With PBEsol+DMFT at 600 K with a fixed double counting, we obtain for L21 CoCu2Sn (double counting: fixed, kelvin: 600) a magnetic ions' share of the states at the poorer edge of the gap by DMFT, taken as 0 if there is no gap or a wide band sets it of 0.00 % and a mean lasting moment of the Co atoms by DMFT of 1.20 μB.
With PBEsol, we obtain for tetragonal CCoLa (100) in P42/mmc (no spin) a work function of 1.9 eV.
Calculations on monoclinic Ba2Te5Ti2 in P2/c with r2SCAN (remark: the magnetic order is undecided) yield a magnetic moment of 0.2 μB per atom.
Calculations on orthorhombic NiFe2O4 (nickel ferrite) in Imma with r2SCAN yield a formation energy of -1.6 eV per atom. When NiFe2O4 (cubic, Fd-3m) is measured, the formation enthalpy is -1077 kJ/mol.
With r2SCAN, we obtain for hexagonal C4Re3ScV2 (10-10) in P63/mmc a surface energy of 2.5 J/m².
Calculations on cubic AlRhSr in P213 with r2SCAN yield a magnetic moment of 0.0 μB per atom.
Calculations on tetragonal CuO4Y2 in I4/mmm with r2SCAN+U yield a density of 5.88 g/cm³ and an energy above competing phases of 37 meV/atom.
With r2SCAN+rVV10, we obtain for trigonal Co3NiS4 in P-3m1 a density of 5.41 g/cm³, an energy above competing phases of 11 meV/atom, a cohesive energy of 4.52 eV/atom and a states at Fermi level of 0.23 per eV per atom.